The reaction Ge-H* + MgCp2 → Ge-Mg(C5H5)* + CpH (ligand exchange on a hydrogen-ended surface) on germanium (100)-(2×1) surface, dimer dangling bonds each saturated by one H (1.28 nm² supercell) was studied in r2SCAN+rVV10 (remark: not checked against measurements), where its adsorption energy before reaction (negative if bound) equals -0.48 eV, its reaction energy (from the separated reactants to the separated products) equals 0.44 eV, its reaction energy (from the separated reactants to the adsorbed products, before desorption) equals -0.07 eV and its desorption energy of the gaseous product equals 0.51 eV.
Within RPBE//r2SCAN+rVV10, the etch step (*O)3Zr(OH) + HCl(g) → (*O)3ZrCl + H2O(g) (HCl replacing OH; Zr in place of the reacting Si atom) on (101)-oriented α-cristobalite SiO2 with 4.9 single surface silanol groups per square nanometer (cell area 1.63 nm²) (remark: not checked against measurements) is found to have an adsorption energy before reaction (negative if bound) of -0.21 eV.
The etch step (*Si)2SiI2 + I2(g) → (*Si)SiI3 + *SiI (I2 breaking the Si-Si back bond; once the site has reacted with 1 HI) on Si(111), with one H on each top Si atom (1.15 nm² cell) was studied in r2SCAN+rVV10 (remark: not checked against measurements), where its adsorption energy before reaction (negative if bound) equals -0.56 eV.
Within r2SCAN+rVV10, the reaction Ga-N-H* + BCl3 → Ga-N-BCl2* + HCl (next cycle's ligand exchange; following N-H* + GaMe3 → N-GaMe2* + CH4 and then N-GaMe2* + NH3 → N-GaMe(NH2)* + CH4 and then N-GaMe(NH2)* + NH3 → N-Ga(NH2)2* + CH4; the grafted Ga is bonded to one N and one NH2 of the surface) on NH2/NH-terminated β-Si3N4(0001) (6.0 and 6.0 nm⁻², respectively) (cell area 1.50 nm²) (remark: not checked against measurements) is found to have an adsorption energy before reaction (negative if bound) of -2.22 eV, a reaction energy (from the separated reactants to the separated products) of -0.71 eV, a reaction energy (from the separated reactants to the separated products, at the best site found) of -0.93 eV, a reaction energy (from the separated reactants to the adsorbed products, before desorption) of -1.38 eV and a desorption energy of the gaseous product of 0.67 eV.